DFT results

[r2SCAN meta-GGA] lithium thallium gallium sulfide Li2TlGaS4 in I-4: ΔEf = -1.0 eV/atom
[r2SCAN+rVV10] potassium tantalum telluride KTa3Te3 in P21/m: ΔEf = -0.5 eV/atom
[DFT (PBEsol)] Li4(O2)F3 in R-3m: ΔEf = -2.3 eV/atom
[optB86b-vdW] sodium calcium nitride Na2Ca2N in R-3m: ΔEf = -0.5 eV/atom
[r2SCAN meta-GGA] calcium cadmium hydride Ca3Cd3H2 in P4mm: ΔEf = -0.4 eV/atom
[r2SCAN meta-GGA] BaAuGe in Fmm2: ΔEf = -0.7 eV/atom
[r2SCAN+rVV10] sodium hafnium selenide NaHfSe2 in R-3m: ΔEf = -1.4 eV/atom
[r2SCAN meta-GGA] NbW in P4/nmm: ΔEf = 0.0 eV/atom
[r2SCAN meta-GGA] K4PdH4Te in P4/mmm: ΔEf = -0.6 eV/atom
[r2SCAN meta-GGA] strontium lutetium copper antimonide SrLuCu2Sb2 in P-3m1: ΔEf = -0.7 eV/atom
[r2SCAN meta-GGA] palladium telluride Pd7Te4 in P-43m: ΔEf = -0.2 eV/atom
[r2SCAN meta-GGA] potassium tin oxide K2SnO2 in P212121: ΔEf = -1.6 eV/atom
[r2SCAN meta-GGA] Na3Y(BO3)2 in P21/c: ΔEf = -2.7 eV/atom
[r2SCAN+D4] NdOBr in P4/nmm: ΔEf = -3.2 eV/atom
[r2SCAN+rVV10] MgRuRhSb in P4/nmm: ΔEf = -0.4 eV/atom
[r2SCAN+rVV10] InGeI4F2 in P3: ΔEf = -1.1 eV/atom